Task: estimate the MACE-MPA-0 (machine-learned potential) result for a neutral vacant Te site (6-fold site) in a sheet of ScTe3 (Sc-rich environment, 32 atoms per supercell).
Answer: formation energy -0.79 eV

Q: What does r²SCAN+rVV10 give for a neutral vacant Rh site (site 2 of 3) in Mo3Rh5 (space group Amm2, no. 38) (Rh-rich environment, 32 atoms per supercell)?
A: The formation energy is 2.90 eV.

Task: estimate the r²SCAN+D3(BJ)-ATM result for a neutral vacant O site in SrBi2O6 (space group P63/mcm, no. 193) (36-atom host supercell, chemical potentials taken from the elemental phases).
Answer: formation energy 1.80 eV

Q: What does r²SCAN+SOC give for a neutral vacant Cu site (site 3 of 3) in AgCu3Al2 (space group P3m1, no. 156) (54-atom host supercell, chemical potentials taken from the elemental phases) (remark: doubtful: it includes the strain energy of another functional's geometry)?
A: The formation energy is 0.86 eV.

Q: What does r²SCAN give for a neutral In-on-Au antisite defect (4-fold site) in Ca2Au3InAl4 (space group P-4m2, no. 115) (30-atom host supercell, chemical potentials taken from the elemental phases)?
A: The formation energy is 0.74 eV.

Q: What does GGA-PBEsol give for a neutral vacant N site (next to 5 Sc and 1 Y) in Y2Sc4InN7 (space group C2/m, no. 12) (42-atom host supercell, chemical potentials taken from the elemental phases)?
A: The formation energy is 3.47 eV.

Q: What does GGA-PBEsol give for a neutral vacant Zn site in TiRuZn (space group I4mm, no. 107) (27-atom host supercell, chemical potentials taken from the elemental phases)?
A: The formation energy is 2.27 eV.

Q: What does rev-vdW-DF2 give for a neutral vacant Sb site (next to 4 In) in In2Al3As3Sb2 (space group Imm2, no. 44) (50-atom host supercell, chemical potentials taken from the elemental phases) (remark: doubtful: it includes the strain energy of another functional's geometry)?
A: The formation energy is 0.48 eV.

Task: estimate the MACE-MPA-0 (machine-learned potential) result for a neutral vacant Al site (site 1 of 3) in InAl5As6 (space group R3, no. 146) (24-atom host supercell, chemical potentials taken from the elemental phases).
Answer: formation energy 3.47 eV

Task: estimate the GGA-PBEsol result for a neutral vacant Mg site in MgAl2Se4 (space group P-42m, no. 111) (28-atom host supercell, chemical potentials taken from the elemental phases).
Answer: formation energy 3.68 eV

Q: What does r²SCAN give for a neutral Ge-on-Si antisite defect (site 6 of 8) in SnGeSi8 (space group P1, no. 1) (30-atom host supercell, chemical potentials taken from the elemental phases)?
A: The formation energy is 0.00 eV.

Q: What does r²SCAN give for a neutral vacant Nb site (site 2 of 3) in Nb3WVC5 (space group R3m, no. 160) (40-atom host supercell, chemical potentials taken from the elemental phases) (remark: doubtful)?
A: The formation energy is 4.10 eV.

Q: What does GGA-PBEsol give for a neutral vacant Ni site in W3Ni2N (space group P4132, no. 213) (24-atom host supercell, chemical potentials taken from the elemental phases)?
A: The formation energy is 2.87 eV.

Q: What does vdW-DF2 give for a neutral Bi interstitial in La6GeBi2Te3 (space group C2/m, no. 12) (36-atom host supercell, chemical potentials taken from the elemental phases) (remark: doubtful: it includes the strain energy of another functional's geometry)?
A: The formation energy is 3.04 eV.

Q: What does GGA-PBEsol give for a neutral Te vacancy (site 2 of 2) in Rh2Te (space group P31m) (27-atom cell, Rh-rich)?
A: The formation energy is 2.72 eV.

Q: What does PET-OMat-S (machine-learned potential) give for a neutral Sn interstitial in NbSn2S6 (space group R-3, no. 148) (36-atom host supercell, chemical potentials taken from the elemental phases) (remark: doubtful: it includes the strain energy of another functional's geometry)?
A: The formation energy is -0.01 eV.

Task: estimate the GGA-PBEsol result for a neutral Mg interstitial in MgY5Sc4 (space group P4/mmm, no. 123) (40-atom host supercell, chemical potentials taken from the elemental phases).
Answer: formation energy 1.70 eV

Task: estimate the r²SCAN result for a neutral vacant B site (site 2 of 3) in Ta2NbMoB4 (space group Amm2, no. 38) (24-atom host supercell, chemical potentials taken from the elemental phases).
Answer: formation energy 1.93 eV

Task: estimate the PET-OMat-S (machine-learned potential) result for a neutral Si interstitial in Rb2SiAs2 (space group Ibam, no. 72) (30-atom host supercell, chemical potentials taken from the elemental phases).
Answer: formation energy 1.67 eV

Task: estimate the GGA-PBEsol result for a neutral Ag vacancy (site 2 of 2) in Ag2GaAlO4 (space group I-4) (32-atom cell, from the pure elements) (remark: doubtful).
Answer: formation energy 0.72 eV

Task: estimate the r²SCAN+rVV10 result for a neutral vacant Y site in Ca3Y3AgS8 (space group R-3m, no. 166) (30-atom host supercell, chemical potentials taken from the elemental phases).
Answer: formation energy 6.44 eV

Q: What does r²SCAN+D3(BJ) give for a neutral Nb interstitial in NbTe5 (space group Cmcm, no. 63) (Nb-rich environment, 36 atoms per supercell)?
A: The formation energy is -0.20 eV.

Task: estimate the r²SCAN result for a neutral vacant Hf site (site 1 of 3) in Hf5ZrRu6 (space group Cmmm, no. 65) (36-atom host supercell, chemical potentials taken from the elemental phases).
Answer: formation energy 4.23 eV

Q: What does MACE-MPA-0 (machine-learned potential) give for a neutral As-on-Sb antisite defect in B4PAs2Sb (space group Pmm2, no. 25) (32-atom host supercell, chemical potentials taken from the elemental phases)?
A: The formation energy is -0.87 eV.

Task: estimate the optB86b-vdW result for a neutral vacant Cd site (next to 4 Se) in Mg2Cd4S3Se3 (space group P3m1, no. 156) (48-atom host supercell, chemical potentials taken from the elemental phases) (remark: doubtful: it includes the strain energy of another functional's geometry).
Answer: formation energy 3.36 eV

Q: What does MACE-MPA-0 (machine-learned potential) give for a neutral vacant O site (site 3 of 3) in Ba2LaRuO6 (space group P-1, no. 2) (30-atom host supercell, chemical potentials taken from the elemental phases) (remark: not the ground state)?
A: The formation energy is 3.57 eV.

Task: estimate the HSE result for a neutral Cu interstitial in TiSn3S4Se4 (space group C2, no. 5) (24-atom host supercell, chemical potentials taken from the elemental phases) (remark: doubtful: it includes the strain energy of another functional's geometry).
Answer: formation energy -0.61 eV

Task: estimate the HSE result for a neutral Se-on-Pb antisite defect (next to 5 Se and 1 Te) in Pb6Sn2Se3Te5 (space group Amm2, no. 38) (32-atom host supercell, chemical potentials taken from the elemental phases) (remark: doubtful: it includes the strain energy of another functional's geometry).
Answer: formation energy 2.67 eV

Q: What does DFT-LDA give for a neutral Bi-on-Ag antisite defect in AgBiSBr2 (space group Cmcm, no. 63) (30-atom host supercell, chemical potentials taken from the elemental phases) (remark: doubtful: it includes the strain energy of another functional's geometry)?
A: The formation energy is 0.63 eV.

Q: What does PET-OMAD-S (machine-learned potential) give for a neutral vacant Ti site (6-fold site) in Ti3GeN2 (space group P63/mmc, no. 194) (48-atom host supercell, chemical potentials taken from the elemental phases)?
A: The formation energy is 3.89 eV.

Task: estimate the GGA-PBEsol result for a neutral Co-on-B antisite in MgCoB (space group P4/nmm) (24-atom cell, from the pure elements).
Answer: formation energy 2.56 eV

Task: estimate the DFT-LDA result for a neutral vacant Fe site in MnFe2Co3Ni6 (space group P2/m, no. 10) (24-atom host supercell, chemical potentials taken from the elemental phases) (remark: doubtful: it includes the strain energy of another functional's geometry).
Answer: formation energy 2.65 eV